## non-crystalline InGaZnO<sub>4</sub>, O atom (bonded to 1 In, 1 Ga and 1 Zn; 3.21 Å from the defect) at an O vacancy holding one H (charge -1; as H on metal; the missing O was bonded to 3 In and 1 Ga; nearest metals Ga at 1.5 Å, Zn at 1.9 Å, Ga at 2.2 Å, Zn at 3.2 Å and Ga at 3.3 Å)
LAK on r2SCAN geometries results
remark: such values missed their lab check; a learned potential made the glass; metals trap two of the electrons, and in HSE06 such forms are almost never as stable as charge +1; the sign means little, as η is near 1
C_Q(¹⁷O): -5.01 MHz